Simulation summary

Task: estimate the r²SCAN+rVV10 result for the band of the O-H stretch of OH bonded to two Hf (one mode per cell) at the reacting site after the step O-H* + HfBr4 → O-HfBr3* + HBr on hydroxylated (1̄11)-oriented monoclinic HfO₂ surface with 2.3 × 10¹⁴ terminal and 2.3 × 10¹⁴ bridging OH per cm² (cell area 1.3 nm²) (remark: the product may have lower forms).
Answer: average length of the stretching bonds 0.963 angstrom and bond-parallel Cartesian force constant k∥ between the two bonded atoms 48.7 eV/Å²

Q: What does rev-vdW-DF2 give for the band of the antisymmetric Ga-C stretch of CH3 bonded to Ga (one mode per cell) at the reacting site after the step O-H* + GaMe3 → O-GaMe2* + CH4 on alpha-cristobalite SiO₂ (101) surface carrying 4.9 × 10¹⁴ single silanols/cm² (cell area 1.6 nm²) (remark: the product may have lower forms)?
A: The average length of the stretching bonds is 1.956 angstrom.

Q: What does rev-vdW-DF2 give for the band of the symmetric Ge-H stretch of GeH3 bonded to Ge (one mode per cell) at the reacting site after the step GeH4(g) + Cl* → GeH3* + HCl(g) (at a surface Ge atom next to Si) on chlorine-covered 2×1 silicon (001) surface (cell area 2.4 nm²) (remark: the product may have lower forms)?
A: The average length of the stretching bonds is 1.534 angstrom.

Q: What does rev-vdW-DF2 give for the band of the free N-H stretch of weakly hydrogen-bonded NH2 bonded to Hf and Si (one mode per cell) at the reacting site before the step N-HfCl3* + NH3 → N-HfCl2(NH2)* + HCl (earlier: HfCl4 binds at N-H and loses Cl as HCl) on β-Si3N4(0001) with 6.0 NH2 and 6.0 NH per nm² (1.5 nm² cell)?
A: The average length of the stretching bonds is 1.027 angstrom.

Task: estimate the rev-vdW-DF2 result for the band of the N-N stretch of NH2 bonded to N and Ru (mixed with the skeletal bend at Ru bonded to N and 9 Ru; one mode per cell) at the reacting site after the step N2H4 → NHNH2* + H* (N2H4 dissociates at a bond to H) on clean Ru(0001) surface (cell area 1.0 nm²) (remark: the product may have lower forms).
Answer: average length of the stretching bonds 1.453 angstrom

Q: What does rev-vdW-DF2 give for the band of the N-C stretch of CH3 bonded to N (mixed with the skeletal bend at Hf bonded to three N and O; N-C stretch of CH2 bonded to C and N; the higher in wavenumber of 2 such; 3 modes per cell) at the reacting site after the step O-H* + Hf(NEtMe)4 → O-Hf(NEtMe)3* + HNEtMe on (2×1)-reconstructed Ge(100) surface with each dimer capped by one OH and one H and all OH on the same side of the row (cell area 1.3 nm²) (remark: the product may have lower forms)?
A: The average length of the stretching bonds is 1.458 angstrom.

Q: What does GGA-PBEsol give for the band of the antisymmetric Mo-F stretch of F bonded to Mo (mixed with the bend of OH bonded to two Al; 2 modes per cell) at the reacting site before the step O-H* + O-MoF5* → (O)2MoF4* + HF (earlier: MoF6 binds at O-H and loses F as HF) on hydroxyl-terminated α-Al₂O₃(0001) (15.3 μ-OH/nm²) (cell area 1.4 nm²)?
A: The average length of the stretching bonds is 1.880 angstrom.